Simulation summary

Compound; Space group; Case; Theory; Result
Li3Co4Ni2Ge3; #44; -; PET-OMat-S (machine-learned potential); "transverse sound velocity v_t of the polycrystalline aggregate 3.281 km/s; Debye temperature derived from elastic moduli 487.4 K"
La4GaPS2; #10; keeping the Y4GaPS2 lattice; HISS+SOC; computed electronic band gap 0.00 eV